DFT results

compound  symmetry  system  method  remark  result
a single V adatom on monolayer 1T-HfS2  -  -  r2SCAN+rVV10  relaxed in another spin state, of nearly the same energy; may depend on the cell and k-mesh  d(ad–S), shortest, most stable site 2.32 Å; elevation above the unadsorbed surface's outermost atom at the energetically lowest site 0.84 Å; Bader charge q in the most favorable site 1.11 e; adatom local spin magnetic moment, magnitude, by Hirshfeld analysis at the energetically most favorable site 2.71 μB
a-InGaZnO₄ (cooling rate 3 K/ps)  -  O atom (neighbours Ga at 1.83 Å (which has 4 O), Zn at 1.98 Å (4 O), Zn at 2.04 Å (5 O), In at 2.63 Å (6 O)), quenched structure 8, no defects, broadening of 1 eV, energy axis shifted so the ZnO peak matches experiment  r2SCAN with a full core hole  such values missed their lab check; a learned potential made the glass  oxygen K-edge XAS onset (0.25 Mb cross-section threshold) 532.07 eV; O K-edge XAS centroid (528–548 eV) 538.52 eV; 1st peak energy in O K-XANES (of 2 peaks) 534.6 eV; hν at the 2nd of 2 O K-edge absorption maxima 538.1 eV
clean α-Al₂O₃(0001) surface  -  band of the antisymmetric deformation of CH3 bonded to Si (the higher in wavenumber of 2 such; one mode per cell) at the reacting site after the step SiMe3Cl → SiMe3* + Cl*, simulation cell of 1.4 nm²  rev-vdW-DF2  such values missed their lab check in r2SCAN+rVV10; other bonds also changed, which the equation doesn't show; the product may have lower forms  harm. freq. 1458 cm⁻¹
gas-phase protolysis Ni(EtCp)2 + HCOOH → Ni(EtCp)(HCOO) + EtCpH  -  EtCpH: 1-ethylcyclopentadiene  ωB97M-V//ωB97X-D3(BJ)  this method missed its lab check on transition metals' reaction enthalpies  enthalpy of reaction at 298 K 28.3 kJ/mol; reaction Gibbs energy Δ_rG at 100 °C and 1 bar 18.2 kJ/mol; reaction Gibbs energy Δ_rG at 200 °C and 1 bar 15.5 kJ/mol; reaction Gibbs energy Δ_rG at 300 °C and 1 bar 13.0 kJ/mol; reaction Gibbs energy Δ_rG at 400 °C and 1 bar 10.5 kJ/mol
the reaction CH3CH2I* → C2H5* + I* on Rh(111) precovered with 3.0 CH2CHCH2 per nm²  -  1.01 nm² cell  harmonic transition-state theory on optB88-vdW//rev-vdW-DF2  the same calculation in rev-vdW-DF2 missed its lab check on clean surfaces' barriers  log₁₀ of the forward rate constant k_f (s⁻¹) at 200 °C 7.4; log₁₀ of the forward rate constant k_f (s⁻¹) at 300 °C 8.2; log₁₀ of the forward rate constant k_f (s⁻¹) at 400 °C 8.8; log10 k_b (s⁻¹ per site, unit coverages) at 300 °C -3.3
beta-Ga₂O₃ (010) (clean surface)  -  Al atom (in C4H10Al; bonded to 2 C, and to 2 O of the surface) of reacted AlEt3 (split into C4H10Al (on Ga and O) and C2H5 (on Ga)), adsorbate coverage of 0.73 per nm²  HSE06 ΔSCF on r2SCAN+rVV10 geometries  its lab check passed, but had no case like this; the surface is metastable, as it has a lower form; its calibration, in a metal, may not carry over; other products may be lower  E_B(Al 2p3/2) (adsorbate-free surface E_vac = 0, calibrated to one experimental line) 79.89 eV
ruthenium monosilicide (RuSi)  Pm-3m, cubic  Al atom occupying a Ru lattice site (Al_Ru)  RPBE on r2SCAN geometries  not checked against measurements; may not be converged with the cell's size  heat of solution of aluminum (references: bulk Al and bulk Ru) 2.85 eV
the gas-phase protolysis ReF6 + N2H4 → Re(NH2NH)F5 + HF  -  -  PW6B95-D3(BJ)//ωB97X-D3(BJ)  the same calculation in ωB97M-V missed its lab check on transition metals' reaction enthalpies; spin-contaminated; strong spin-orbit coupling is left out  enthalpy of reaction at 298 K -95.6 kJ/mol
Si(100)-(2×1), with one H on each dimer atom  -  band of the antisymmetric Si-O stretch of O bonded to C and Si (mixed with the O-C stretch of CH3 bonded to O; one mode per cell) at the reacting site after the step Si-H* + Si(nPr)(OMe)3 → Si-Si(nPr)(OMe)2* + MeOH, 1.2 nm² cell  rev-vdW-DF2  the product may have lower forms  harm. freq. 783 cm⁻¹
gas-phase BCl₃ addition to Ta((CH₃)₃CN)(N(CH₃)₂)3 forming Ta(BCl₂NC(CH₃)₃)(N(CH₃)₂)3Cl  -  -  ωB97M-V//ωB97X-D3(BJ)  not checked against measurements; a species has a lower, rearranged form  enthalpy of reaction at 298 K -182.1 kJ/mol; reaction Gibbs energy Δ_rG at 100 °C and 1 bar -106.0 kJ/mol; reaction Gibbs energy Δ_rG at 200 °C and 1 bar -86.0 kJ/mol; reaction Gibbs energy Δ_rG at 300 °C and 1 bar -66.4 kJ/mol; reaction Gibbs energy Δ_rG at 400 °C and 1 bar -47.0 kJ/mol
baddeleyite-type hafnium oxide  -  defect pair of a Nb atom occupying a Hf lattice site and a Sr atom occupying a Hf lattice site (Nb_Hf–Sr_Hf), charge -2, spin 1/2, about C1 symmetry, nucleus: Nb with 7 O at 1.93 to 2.32 Å, part of the defect and with the most spin  DD-PBE0 on HSE06 geometries  not checked against measurements  C_Q(⁹³Nb) -107 MHz
HfZrO4  Pc  Mg on Hf's site next to Sr on Hf's site, polar orthorhombic phase, Hf and Zr in alternate (001) planes, charge -1, spin 1/2, about C1 symmetry, nucleus: Sr with 7 O at 2.32 to 2.49 Å, part of the defect, 3.2 Å from the atom with the most spin  HSE06  this charge is never the stable one; the isotropic part lacks core polarization  ⁸⁷Sr A-tensor principal component with the smallest absolute value -5.80 MHz; ⁸⁷Sr principal hyperfine coupling constant of intermediate magnitude -5.84 MHz; ⁸⁷Sr principal hyperfine coupling constant of largest magnitude -16.1 MHz
AlH3(N(CH3)3) adsorbed on Al-terminated Al3Ti(110) precovered with 15.0 F per nm²  -  A = 1.4 nm²  rev-vdW-DF2  the surface itself rearranges; the layer rearranges into a lower form than its reference; an adsorbed state may be short-lived; it may split as it lands; may include a further rebuilding of the surface  shortest H–Al bond length between adsorbate and surface 1.70 Å; internal Al-N bond length of the adsorbate 2.01 Å; internal C-N bond length of the adsorbate 1.49 Å; longest Al–H bond in the adsorbed species 1.69 Å
rock-salt magnesium oxide  -  defect pair of a B atom occupying a Mg lattice site and a Mg vacancy (B_Mg–V_Mg), charge 0, spin 1/2, about Cs symmetry, nucleus: Mg with 6 O at 2.03 to 2.14 Å, 2.14 Å from the atom with the most spin, mean of 2 alike, the higher in isotropic coupling's size of 2 such  DD-PBE0 on HSE06 geometries  HSE06, which gave the structure, may spread the hole too far  e²qQ/h for ²⁵Mg 4.18 MHz; site spin magnetisation (Voronoi-cell integration) -0.005 electrons
zinc blende ZnO with Li on 16.7% of the cation sites and Y on 16.7% of the cation sites  -  stress-free, one quasi-random Zn32Li8Y8O48 cell  PBEsol  the same calculation in HSE06 missed its lab check  computed E_gap (counting any defect levels) 1.49 eV
(101) surface of α-cristobalite SiO₂ bearing 2.4 trimethylsiloxy and 2.4 OH groups per square nanometer  -  N atom (in a molecule with no bond to the surface; bonded to 2 C and Hf; one of 3 alike) of intact adsorbed HfCp(NMe2)3, adsorbate coverage of 0.61 per nm²  PBEsol ΔSCF on r2SCAN+rVV10 geometries  its lab check passed, but had no case like this; one of several forms of this termination  E_B(N 1s) (adsorbate-free surface E_vac = 0, calibrated to one experimental line) 402.27 eV
amorphous Ga-Zn-O with Ga:Zn = 2:1  -  O atom (bonded to 2 Ga and 1 Zn; 2.76 Å from the defect) (the lower in coupling of 2 such) at an O vacancy with one H 3.6 Å away (charge -1; as H on metal; the missing O was bonded to 2 Ga and 1 Zn; the metals nearest to the vacant site are Ga at 1.5 Å, Ga at 1.6 Å, Zn at 2.1 Å, Ga at 3.2 Å and Ga at 3.2 Å)  r2SCAN  such values missed their lab check; a learned potential made the glass; metals trap two of the electrons; includes a lasting rearrangement of the glass  ¹⁷O C_Q 5.19 MHz; quadrupolar asymmetry parameter η_Q 0.73
β-Si3N4(0001) with 6.0 NH2 and 6.0 NH per nm²  -  reaction N-H* + MnCp2 → N-Mn(C5H5)* + CpH (first ligand exchange), 1.50 nm² cell  rev-vdW-DF2//r2SCAN+rVV10  not checked against measurements  reaction energy from separated reactants to separated products 0.24 eV; E_rxn at the most stable site found (separated products vs. separated reactants) -0.18 eV; ΔE_rxn from the separated reactants to the adsorbed products, prior to desorption 0.16 eV; desorption energy E_des (gaseous product) 0.08 eV
the aqueous cleavage of the Si-O bond of Si(OSiH3)2(OH)-OH (a cluster model of SiO2) by H3PO4 with H3O⁺  -  3 further explicit waters, etchant at 1 mol/L, its parts already together, associative path  ωB97M-V/SMD//B3LYP-D4  this method missed its lab check; the change with temperature is unreliable  free energy of activation ΔG_act (80 °C, max. rise from reactants or any prior minimum) 80.5 kJ/mol; per-bond log10 TST rate (rate in s⁻¹) for 1 M preassociated etchant at T = 80 °C 1.0; free energy of activation ΔG_act (160 °C, max. rise from reactants or any prior minimum) 97.5 kJ/mol; per-bond log10 TST rate (rate in s⁻¹) for 1 M preassociated etchant at T = 160 °C 1.2
reaction SiH₃Cl* → SiH₂Cl* + H* on Si-terminated IrSi(011) (axes b < a < c) precovered with 10.2 F per nm²  -  A = 1.57 nm²  optB88-vdW//rev-vdW-DF2  the same calculation in rev-vdW-DF2 missed its lab check on clean surfaces' barriers; the layer has a lower arrangement that the search missed; the saddle has no imaginary mode on a rigid slab; the surface itself rearranges; counts from the reactant's rearranged layer; the top may be too high, as its layer is in a higher form than the reactant's; the search may have missed a lower arrangement of the layer; may include a further rebuilding of the surface; DFT didn't follow the whole path; the clean surface's value is doubtful  ΔΔE_TS (covered − clean, each vs. gas phase) 0.22 eV
SiO₂/Si(110) stack  -  O vacancy (charge 0; 3.4 Å into the amorphous SiO2 from the interface; nearest its centre are Si at 1.4 Å, Si at 1.4 Å and O at 2.4 Å) in a stack  PBEsol on HSE06 geometries  atoms' shifts narrowly missed their lab check; one small model of the interface  initial-state contribution to the defect-induced Si 2p binding-energy shift ΔE_B, averaged over 2 atoms at a distance of 1.4 Å from the defect center -0.11 eV; defect-induced O 1s core-level binding energy shift (initial-state approximation, single atom at 2.4 Å from the defect centre, lower-valued of 2 groups there) 0.00 eV; defect-induced O 1s XPS binding energy shift in the initial-state approximation for the one atom of the higher-valued of 2 types located 2.4 Å from the center of the defect 0.10 eV; change in initial-state O 1s binding energy caused by the defect at one atom 2.5 Å from its centre 0.08 eV; initial-state contribution to the defect-induced O 1s binding-energy shift ΔE_B, averaged over 3 atoms at a distance of 2.6 Å from the defect center -0.02 eV; change in initial-state Si 2p binding energy caused by the defect at one atom 3.2 Å from its centre -0.04 eV
bare tetragonal SrTiO3(001), SrO-ended  -  ordered monolayer of the thiol C6H6S (R-SH → RS* + H*, R = phenyl, H* on a surface anion)  BEEF-vdW on rev-vdW-DF2 geometries  not checked against measurements; a small difference, which magnifies errors; at one density or more, protons moved, so the layer isn't quite the equation's product  grafting energy per additional molecule between grafting densities of 3.30 and 4.95 nm⁻² (negative = favourable) -0.4 eV
isolated neutral La–Pb diatomic system  -  positive sign corresponds to δ+ on Pb, lowest electronic state obtained  scalar-relativistic r2SCAN  -  μ at 0.4 Å separation 0.59 D; μ at 0.45 Å separation 1.19 D; μ at 0.5 Å separation 2.12 D; μ at 0.6 Å separation -0.60 D; μ at 0.7 Å separation 0.26 D; μ at 0.8 Å separation 0.87 D
a Si vacancy near the interface of Al2O3 on Si(001)  -  3.0 Å into the Si from interface 2, the lower (001) face of Si against Al2O3, at a site bonded to 4 Si  HSE06  one site in one model; this method missed its lab check  a_iso (29Si, atom with the most spin, q = -3) -490.8 MHz